Simulation summary

crystal; space group; case; functional; remark; result
diffusion of the interstitial H along the Σ11 (113)[1-10] symmetric tilt grain boundary in L12 Al3Sc; -; -; r²SCAN; not checked against measurements; segregation energy from the same defect in bulk Al3Sc (negative if bound) -0.81 eV
a 3-atom Sb cluster on Ru(0001), with a full layer of H in fcc hollows; -; lowest form found, unreacted with the surface; PBEsol; "the same calculation in r2SCAN+rVV10 missed its lab check; includes the adatoms' reaction with the surface's H"; "binding energy per atom against isolated adatoms (positive if bound) -0.04 eV; energy to detach one atom as an isolated adatom -0.11 eV"
alpha-Al2O3; R-3c; Li on Al's site, net spin 1 μB at charge -1 and 0 μB at charge -2; DD-r2SCAN; such values missed their lab check; "emission width at 0 K (electron capture at charge -1) 0.84 eV; emission width at 0 K (hole capture at charge -2) 0.70 eV"
bare Au(111); -; ordered monolayer of the sulfonic acid C6H6O3S (R-SO3H → RSO3* + ½ H2, R = phenyl); rev-vdW-DF2; "not checked against measurements; without the herringbone reconstruction; a small difference, which magnifies errors"; "reaction energy per added molecule (on going from 3.43 to 3.92 per nm², negative if favourable) -1.0 eV; reaction energy per added molecule (on going from 3.92 to 4.58 per nm², negative if favourable) -1.2 eV"
magnesium oxide; -; N-Li pair (N_O–Li_Mg), charge 0, spin 1, about C2v symmetry, nucleus: Mg with 5 O at 2.03 to 2.12 Å and 1 N at 2.19 Å, 2.19 Å from the atom with the most spin, mean of 4 alike; r2SCAN on HSE06 geometries; -; net spin on the atom (in its Voronoi cell) 0.005 electrons
amorphous indium gallium zinc oxide with an atomic ratio of In:Ga:Zn = 10:1:1; -; "Zn atom (bonded to 4 O and 1 H; to 4 O without the defect; 2.16 Å from the defect) at interstitial H (charge -1; as H on metal; nearest metals In at 1.8 Å, Zn at 2.2 Å, In at 2.8 Å, In at 3.2 Å and In at 3.2 Å)"; r²SCAN; "such values missed their lab check; a learned potential made the glass; usually not the lowest form at this charge; includes a lasting rearrangement of the glass"; "quadrupole coupling C_Q of ⁶⁷Zn -17.7 MHz; field-gradient asymmetry η 0.41"
a bilayer of MoSSe (S-Mo-Se from the bottom) on MoSSe (Se-Mo-S from the bottom) sliding from AbA BcB to AbA CaC stacking; -; at +4% biaxial strain, sites lettered from the bottom, anions in capitals; rev-vdW-DF2; "not checked against measurements; sensitive to the choice of valence shells"; "energy of a shear domain wall (Frenkel-Kontorova model) 0.875 eV/nm; energy of a tensile domain wall (Frenkel-Kontorova model) 1.416 eV/nm; width of a tensile domain wall (Frenkel-Kontorova model) 5.18 nm"
amorphous Al2O3 on an amorphous InGaZn4O7 substrate; -; "O vacancy with added N (charge -1; 0.9 Å into the amorphous InGaZn4O7 from the interface; nearest its centre are N at 0.0 Å, Al at 1.9 Å and Ga at 1.9 Å) in a stack"; PBEsol on HSE06 geometries; "atoms' shifts narrowly missed their lab check; one small model of the interface"; "initial-state O 1s binding-energy shift caused by the defect (one atom 2.9 Å from the defect's centre) -0.36 eV; initial-state O 1s binding-energy shift caused by the defect (one atom 3.0 Å from the defect's centre) -0.50 eV; initial-state O 1s binding-energy shift caused by the defect (one atom 3.1 Å from the defect's centre, the lower in value of 2 sorts there) -0.39 eV; initial-state O 1s binding-energy shift caused by the defect (mean over 2 atoms 3.1 Å from the defect's centre, the higher in value of 2 sorts there) -0.30 eV; initial-state O 1s binding-energy shift caused by the defect (one atom 3.2 Å from the defect's centre) -0.39 eV; initial-state O 1s binding-energy shift caused by the defect (one atom 3.3 Å from the defect's centre) -0.30 eV"
Al2O3 on Al0.25Ga0.75N(0001); -; "O atom (bonded to 3 Al at 1.78 to 1.90 Å; 2.3 Å from the defect's centre; 3.3 Å into the amorphous Al2O3 from the interface at the N face (000-1) of Al0.25Ga0.75N) at an O vacancy (charge 0; 1.7 Å into the amorphous Al2O3 from the interface at the N face (000-1) of Al0.25Ga0.75N) in a stack"; HSE06 ΔSCF; "atoms' shifts narrowly missed their lab check; one small model of the interface; the glass has partly ordered; atoms move off their sites; a bond of the stack has broken"; core-level O 1s binding-energy shift (relative to the mean line inside the amorphous Al2O3 without the defect) 0.37 eV
α-cristobalite SiO2(101) with a single-silanol density of 4.9 nm⁻²; -; "band of the rock of CH2 bonded to C and N (mixed with the rock of CH3 bonded to C; the lower in wavenumber of 2 such; 2 modes per cell) at the reacting site after the step O-SiMe3* + SiH2(NEt2)2 → O-SiH2(NEt2)* + SiMe3(NEt2) (earlier: SiMe3(NMe2) binds at O-H and loses NMe2 as HNMe2), 1.6 nm² per periodic cell"; r2SCAN+rVV10; "not checked against measurements; the product may have lower forms"; infrared intensity (per cell, field normal to the surface) 3.9 km/mol
the reaction Ni(acac)2* → Ni(CH3C(O)CC(CH3)O)(acac)* + H* on Al/Ni-terminated NiAl(110) precovered with 3.0 C2H5 per nm²; -; 1.64 nm² cell, acac: acetylacetonate; r2SCAN+rVV10//rev-vdW-DF2; "the same calculation in rev-vdW-DF2 missed its lab check on clean surfaces' barriers; any barrier to entering the layer is left out"; energy of the transition state relative to the gas-phase reactant 0.03 eV
reduced-density amorphous InGaZnO4 (ρ = 5.24 g cm⁻³); -; "Zn atom (neighbours O at 1.91, 1.98 and 2.05 Å; H at 1.62 Å; nearest metal Zn at 2.76 Å; 1.62 Å from the defect) at an O vacancy with one H 2.6 Å away (charge -1; as H on metal; the missing O was bonded to 2 In and 2 Zn; the metals nearest to the vacant site are In at 1.6 Å, In at 2.0 Å, Zn at 2.2 Å, Zn at 2.3 Å and Ga at 3.4 Å)"; r2SCAN ΔSCF; "not checked against measurements; a learned potential made the glass; metals trap two of the electrons, and in HSE06 such forms are almost never as stable as charge +1; without the cell's charged background, about 0.2 eV higher per unit of positive charge"; core-level Zn 2p binding-energy shift (relative to its element's mean in the defect-free film) -0.15 eV